DFT results

| Formula | Symmetry | System | Functional | Calculated smallest direct gap [eV] |
|---|---|---|---|---|
| InGa2AlO6 | R3 | +3% uniaxial strain along [1-100] | PBE0@PBE | 5.027 |